Calculated properties

1. clean m-ZrO$_{2}$($\bar{1}$11), surface Zr atom (bonded to 7 O; 1.4 Å below the surface's top heavy atom; one of 3 alike): r²SCAN on r²SCAN+rVV10 geometries ground-state partial charge on Zr from Bader analysis 2.63 e, final-state Bader charge of Zr, including the core-hole charge 2.68 e